hexagonal Ta₂N (space group P3̄1m), +0.75% equibiaxial strain in (0001); v2-sregTM; electronic DOS in a window of about ±0.2 eV centered on the Fermi energy 0.343 states/eV per atom
CaCoNiGe2 (space group I-4m2), -3% biaxial strain in the (001) plane, other dimensions held; LDA; electronic DOS in a window of about ±0.2 eV centered on the Fermi energy 0.693 states/eV per atom; maximum local spin moment 0.000 μB; E(ε) − E(0) 21.56 meV atom⁻¹; mean in-plane normal stress in the tension-positive convention -8.261 GPa
CoPb₂ (space group C2/m); HSE06 (remark: doubtful: it relaxed to a cell whose proportions differ from the given one's by over 8%); electronic DOS in a window of about ±0.2 eV centered on the Fermi energy 0.378 states/eV per atom; spin polarisation in the vicinity of the Fermi level -11.97 %; maximum local spin moment 1.938 μB
ZrCrGe (space group I4/mmm), on the lattice of ZrVGe; r²SCAN (remark: doubtful); electronic DOS in a window of about ±0.2 eV centered on the Fermi energy 1.112 states/eV per atom; spin polarisation in the vicinity of the Fermi level 10.28 %; maximum local spin moment 2.188 μB
Zr₄MnPdP₂ (space group Pm); PBEsol; electronic DOS in a window of about ±0.2 eV centered on the Fermi energy 0.775 states/eV per atom; spin polarisation in the vicinity of the Fermi level -5.06 %; maximum local spin moment 1.681 μB
ReRu₃ (space group P6₃/mmc); HSE06 (remark: doubtful); electronic DOS in a window of about ±0.2 eV centered on the Fermi energy 0.334 states/eV per atom
Mn8Ge (space group I4/mmm), +1.6% biaxial strain in the (001) plane, other dimensions held; HSEsol; electronic DOS in a window of about ±0.2 eV centered on the Fermi energy 0.498 states/eV per atom; E(ε) − E(0) 10.49 meV atom⁻¹; mean in-plane normal stress in the tension-positive convention 9.729 GPa
TiTaPt2AlCu3 (space group Pmm2); HSE06; electronic DOS in a window of about ±0.2 eV centered on the Fermi energy 0.433 states/eV per atom
TaTi2C2 (space group P63/mmc); LAK; electronic DOS in a window of about ±0.2 eV centered on the Fermi energy 0.611 states/eV per atom
Ca₂Au₄GaGe₃ (space group P4̄m2), at the lattice parameters of Ba₂Au₄GaGe₃; MS-B86bl; electronic DOS in a window of about ±0.2 eV centered on the Fermi energy 0.443 states/eV per atom
Au4Ag4Ge (space group I4/mmm), on the lattice of Au4Ag4Sn; r²SCAN; electronic DOS in a window of about ±0.2 eV centered on the Fermi energy 0.285 states/eV per atom
HfZr₃Ni₂Ge₂Si₂ (space group Cm), pressure: 5 GPa; r2SCAN+rVV10; electronic DOS in a window of about ±0.2 eV centered on the Fermi energy 0.535 states/eV per atom
Ca₂SnS₂Se₂ (space group I4/mmm); WC; electronic DOS in a window of about ±0.2 eV centered on the Fermi energy 0.423 states/eV per atom
FeB (space group P6̄m2), ε = +1.5% along [11̄00], all other strain components zero; r²SCAN; electronic DOS in a window of about ±0.2 eV centered on the Fermi energy 0.418 states/eV per atom; mean Fermi speed 3.833 10⁵ m/s; E(ε) − E(0) 2.726 meV atom⁻¹; σ_uniaxial (tensile > 0) 7.110 GPa
A15 Cr₃Rh (space group Pm3̄n), under biaxial strain of +1% in the (001) plane, other dimensions fixed; LDA; electronic DOS in a window of about ±0.2 eV centered on the Fermi energy 1.683 states/eV per atom
Sc₂Cu₆Ge (space group C2/m), pressure: 9 GPa; LDA; electronic DOS in a window of about ±0.2 eV centered on the Fermi energy 0.515 states/eV per atom
Nb4ReMo (space group Cmmm); r2SCAN-L; electronic DOS in a window of about ±0.2 eV centered on the Fermi energy 0.596 states/eV per atom
Ru₄Co₃ (space group I4/mmm); r²SCAN; electronic DOS in a window of about ±0.2 eV centered on the Fermi energy 1.087 states/eV per atom; spin polarisation in the vicinity of the Fermi level -36.28 %; maximum local spin moment 1.999 μB
VMo₂Se₂Te₄ (space group P3m1), at the lattice parameters of HfMo₂Se₂Te₄; PBEsol; electronic DOS in a window of about ±0.2 eV centered on the Fermi energy 0.220 states/eV per atom; spin polarisation in the vicinity of the Fermi level 45.03 %; maximum local spin moment 1.664 μB
FeCo3Pd3 (space group Imm2), at 12 GPa; r²SCAN (remark: doubtful: the cell's symmetry or starting geometry may have kept it from a lower structure); electronic DOS in a window of about ±0.2 eV centered on the Fermi energy 0.640 states/eV per atom; spin polarisation in the vicinity of the Fermi level -61.32 %; maximum local spin moment 3.088 μB
TiCrAs2 (space group Pmc21), on the lattice of TiMoAs2; MS-B86bl; electronic DOS in a window of about ±0.2 eV centered on the Fermi energy 0.509 states/eV per atom
Sc₂Pt₃Pd₃ (space group Pmmm); LAK; electronic DOS in a window of about ±0.2 eV centered on the Fermi energy 0.741 states/eV per atom
Co₄PdPt₃ (space group P6̄m2); LDA; electronic DOS in a window of about ±0.2 eV centered on the Fermi energy 1.024 states/eV per atom; spin polarisation in the vicinity of the Fermi level -66.82 %; maximum local spin moment 1.872 μB
YV₂Ru₃ (space group P4/mmm); LDA; electronic DOS in a window of about ±0.2 eV centered on the Fermi energy 0.884 states/eV per atom